Computed values

compound	system	method	average Hg–NH3 bond length [angstrom]	⟨r(Hg–O_OH)⟩ [angstrom]	average Hg–OH₂ bond length [angstrom]	no. of H-bonds donated to outer H₂O	number of solute–outer water hydrogen bonds with the solute as acceptor
aqueous species Hg(NH3)(OH)(H2O)2⁺	sawhorse structure, 2S + 1 = 1	B3LYP-D4/C-PCM with 12 explicit outer waters	2.085	2.028	2.763	8	4